[HSE06] rutile tin dioxide [P4₂/mnm], Fe_Sn, charge +1, spin 3/2, about D2h symmetry, nucleus: Sn with 6 O at 2.06 to 2.08 Å, 5.74 Å from the atom with the most spin, mean of 8 alike (remark: the ground state is unsure; the isotropic part lacks core polarization): isotropic ¹¹⁹Sn hyperfine coupling a = -3.15 MHz, axial ¹¹⁹Sn hyperfine coupling b (A∥ = a + 2b) = -0.12 MHz